Simulation summary

We ran PBEsol on HSE06 geometries on interstitial chlorine in silicon (charge 0, spin 1/2, about C2 symmetry, nucleus: Si with 4 Si at 2.30 to 2.38 Å, 2.37 Å from the atom with the most spin, mean of 2 alike) (remark: the cell is far too small for this state; sensitive to the k-mesh) and found that its N↑ − N↓ in the atom's Voronoi cell is 0.017 electrons.
When the surface reaction RuCl2(CO)3(ads) + AlH2(ads) → RuCl(CO)3(ads) + AlH2Cl(ads) on Al/Ru-terminated RuAl(110) is calculated with harmonic transition-state theory on r2SCAN+rVV10//rev-vdW-DF2 (remark: the same calculation in rev-vdW-DF2 missed its lab check on barriers; the slab's lower magnetic state isn't used), the common logarithm of the rate constant of the forward reaction in s⁻¹ per site, at 200 °C and unit coverages is 3.4, the common logarithm of the rate constant of the forward reaction in s⁻¹ per site, at 300 °C and unit coverages is 5.1, the common logarithm of the rate constant of the forward reaction in s⁻¹ per site, at 400 °C and unit coverages is 6.4 and the base-10 logarithm of the per-site reverse rate constant in s⁻¹ at 300 °C and unit coverages is -10.0.
We ran rev-vdW-DF2 on RuO(cymene) adsorbed on Ru(10-11) (cymene: p-cymene) (remark: an adsorbate's ring lies on the surface, and has nearly left its metal) and found that its shortest adsorbate-surface Ru-Ru bond length is 2.37 angstrom, its shortest adsorbate-to-substrate C–Ru bond distance is 2.15 angstrom, its shortest adsorbate-to-substrate O–Ru bond distance is 2.04 angstrom, its maximum C-C bond length within the adsorbate is 1.54 angstrom, its d(Ru–C) in the adsorbate is 2.16 angstrom and its d(Ru–O) in the adsorbate is 1.97 angstrom.
When Nb on Mg's site in MgO (Fm-3m) (net spin 2 μB at charge +1 and 3 μB at charge 0) is calculated with hybrid DFT (HSE06) (remark: the carrier changes its orbital on the way; from an extrapolated curve; such barriers missed their lab check, and real ones can be far lower), the classical hole trapping barrier from configuration-coordinate potential energy curves, defect charge 0 before capture is 2.33 eV.